{"compound": "Li2IrIn", "space_group": "F-43m, no. 216", "method": "r²SCAN", "calculated bandgap [eV]": 0.00}
{"compound": "Na4SeS", "space_group": "I41/amd, no. 141", "method": "r2SCAN+rVV10", "convex hull distance ΔE_hull [meV/atom]": 3, "cohesive energy [eV per atom]": 2.98, "density [g/cm3]": 2.33}
{"compound": "HfAu6In", "space_group": "C2/m", "method": "r²SCAN", "absorptive part of the interband relative permittivity at 3 eV": 14, "absorptive part of the interband relative permittivity at 5 eV": 6.7}
{"compound": "Fe4OF7", "space_group": "Cm, no. 8", "method": "r2SCAN+U", "net magnetization [μ_B/atom]": 0.08}
{"compound": "Ba2Rh6SnAs", "space_group": "R-3, no. 148", "system": "119Sn Mössbauer parameters", "method": "r²SCAN", "Sn isomer shift δ (vs. CaSnO3 or SnO2) [mm/s]": 1.62, "ΔE_Q(Sn) [mm/s]": 1.52, "EFG V_zz (Sn) [×10²¹ V/m²]": -18.3, "tin electric field gradient (EFG) asymmetry parameter": 0.00}
{"compound": "Hf5NbRu6", "space_group": "Immm", "method": "r²SCAN", "mean net atomic charge of Hf from Bader analysis [e]": 1.57, "mean net atomic charge of Nb from Bader analysis [e]": 1.14, "mean net atomic charge of Ru from Bader analysis [e]": -1.50}
{"compound": "Sr3MgGa2", "space_group": "P4/mmm, no. 123", "method": "r²SCAN", "spectral reflectance R(λ) at 450 nm [%]": 57, "spectral reflectance R(λ) at 550 nm [%]": 65, "spectral reflectance R(λ) at 633 nm [%]": 66, "spectral reflectance R(λ) at 650 nm [%]": 66}
{"compound": "Ni4PdPt4", "space_group": "I4/mmm", "method": "r²SCAN", "average volume of nickel atoms by Bader partitioning [Å³]": 10.3, "average volume of palladium atoms by Bader partitioning [Å³]": 14.5, "average volume of platinum atoms by Bader partitioning [Å³]": 16.2}
{"compound": "Ca2V3O8", "space_group": "P63, no. 173", "method": "r2SCAN+U", "compression modulus [GPa]": 124}
{"compound": "Zn2Cr5(PO4)6", "space_group": "P-1, no. 2", "method": "r2SCAN+U", "compression modulus [GPa]": 146}
{"compound": "In4GeSe4", "space_group": "Pa-3, no. 205", "method": "r2SCAN+rVV10", "calculated E_g (direct) [eV]": 1.16}
{"compound": "Rh2ZnSn4", "space_group": "R-3m, no. 166", "method": "r²SCAN", "minimum rhodium–zinc bond distance d_min [Å]": 2.56, "minimum rhodium–tin bond distance d_min [Å]": 2.70}
{"compound": "Pd4Pt2Ag", "space_group": "R-3m", "method": "r²SCAN", "density of states at the Fermi energy [per eV per atom]": 1.32}
{"compound": "NbMn4In", "space_group": "F-43m", "method": "r²SCAN", "unscreened plasma energy of the conduction electrons [eV]": 2.26, "energy of the lowest plasmon mode [eV]": 16.17, "plasmonic figure of merit −ε′/ε″ at 633 nm": 0.18, "opaque-surface solar absorptance α_sol [%]": 38, "visible light transmittance of a 10 nm film [%]": 18, "average imaginary part of the interband relative permittivity (800–2500 nm)": 50}
{"compound": "FeNi2PdPt", "space_group": "P21/m, no. 11", "method": "r²SCAN", "atomic volume [A^3/atom]": 12.9}
{"compound": "Sc7Rh3", "space_group": "P63mc, no. 186", "method": "r²SCAN", "net magnetization [μ_B/atom]": 0.03}
{"compound": "Ni9ZnAs2", "space_group": "I4/mmm", "method": "r²SCAN", "As 4p orbital occupancy per atom": 3.8, "normalized first moment of the occupied As 4p projected density of states about E_F [eV]": -5.71}
{"compound": "BaCo2O4", "space_group": "Pmmn", "method": "r2SCAN+U shifted to the HSE06 gap", "direct optical absorption onset E_onset at 1 μm⁻¹ [eV]": 3.99, "calculated E_onset − E_g [eV]": 0.27, "direct optical absorption onset E_onset at 10 μm⁻¹ [eV]": 4.21, "α at 589 nm (direct transitions only) [per μm]": 0.00, "ideal solar cell efficiency for a 0.5 μm thick absorber with direct absorption only [%]": 0.0}
{"compound": "Li2PaIrO6", "space_group": "R-3, no. 148", "method": "r²SCAN", "mean net atomic charge of Li from Bader analysis [e]": 0.90, "mean net atomic charge of Pa from Bader analysis [e]": 2.99, "mean net atomic charge of Ir from Bader analysis [e]": 2.12, "mean net atomic charge of O from Bader analysis [e]": -1.15}
{"compound": "(NH4)2Si(NH3)S3·2NH3", "space_group": "P-1, no. 2", "method": "r2SCAN+rVV10 shifted to the HSE06 gap", "RI at 589 nm (vibration direction 51° from b)": 1.74, "RI at 589 nm (vibration direction 42° from b)": 1.84, "refractive index for 589 nm light polarised at an angle of 38° to the a-axis": 1.85}
{"compound": "Zr4PdPt3", "space_group": "Pm, no. 6", "method": "r²SCAN", "real part ε_1 of the complex permittivity for 633 nm light": 1.7, "imaginary part of the relative permittivity at 633 nm": 20}
{"compound": "Mg3Ga2", "space_group": "Immm", "method": "r²SCAN", "width of the photon-energy range with hyperbolic dispersion [eV]": 0.00, "average imaginary part of the interband relative permittivity (800–2500 nm)": 21}
{"compound": "Pt4Cu3Ga", "space_group": "I4/mmm, no. 139", "method": "r²SCAN", "N(E_F) including spin-orbit coupling [per eV per atom]": 0.38}
{"compound": "Cr3Se8", "space_group": "R-3, no. 148", "method": "r²SCAN", "m(Cr) [Bohr magnetons]": 2.84}
{"compound": "Ca2MgPt3Al4", "space_group": "P-4m2, no. 115", "method": "r²SCAN", "N(E_F) including spin-orbit coupling [per eV per atom]": 0.46, "atomization energy per atom with SOC [eV per atom]": 4.43}
{"compound": "ZrTi3Au4", "space_group": "P4mm, no. 99", "method": "r²SCAN", "ω_p [eV]": 3.68, "r.m.s. Fermi speed [×10⁵ m/s]": 4.19, "resistivity–mean free path product (ρλ) [×10⁻¹⁶ Ω m²]": 16.7, "ω_p,min [eV]": 2.97, "maximum plasma frequency [eV]": 3.98, "best-axis ρλ [×10⁻¹⁶ Ω m²]": 14.2}
{"compound": "Ra2CmTaO6", "space_group": "Fm-3m", "method": "r²SCAN", "average volume of radium atoms by Bader partitioning [Å³]": 26.2, "average Bader volume of Cm [Å³]": 16.4, "average volume of tantalum atoms by Bader partitioning [Å³]": 8.9, "average volume of oxygen atoms by Bader partitioning [Å³]": 14.1}
{"compound": "K3MgH5", "space_group": "I4/mcm", "method": "r2SCAN shifted to the HSE06 gap", "zero-frequency electronic refractive index": 1.61, "electronic contribution to the dielectric constant": 2.60, "index of refraction at 589 nm": 1.65, "birefringence in the long-wavelength limit": 0.010, "double refraction for 589 nm light": 0.013, "Abbe's number": 22}
{"compound": "VCoRuRh", "space_group": "Pmmm, no. 47", "method": "r²SCAN", "magnitude of e²qQ/h at the Co site [MHz]": 17.7, "highest Co NQR frequency [MHz]": 3.45, "EFG V_zz (Ru) [×10²¹ V/m²]": 3.08, "ruthenium electric field gradient (EFG) asymmetry parameter": 0.95, "magnitude of e²qQ/h at the Ru site [MHz]": 34.2, "highest Ru NQR frequency [MHz]": 9.12}
{"compound": "Ir6Zn5Sn", "space_group": "Immm", "method": "r²SCAN", "Sn 5p orbital occupancy per atom": 2.9, "normalized first moment of the occupied Sn 5p projected density of states about E_F [eV]": -4.94}
{"compound": "Sr4PdGa3", "space_group": "Pmm2", "method": "r²SCAN", "width of the photon-energy range with hyperbolic dispersion [eV]": 0.00, "average imaginary part of the interband relative permittivity (800–2500 nm)": 28}
{"compound": "Sm2Mo3O12", "space_group": "C2/c", "method": "r²SCAN", "Sm 5d orbital occupancy per atom": 1.1, "occupied Sm 5d band center relative to the valence band maximum [eV]": -2.86, "Mo 4d orbital occupancy per atom": 3.4, "occupied Mo 4d band center relative to the valence band maximum [eV]": -3.77, "O 2p orbital occupancy per atom": 4.7, "occupied O 2p band center relative to the valence band maximum [eV]": -1.99}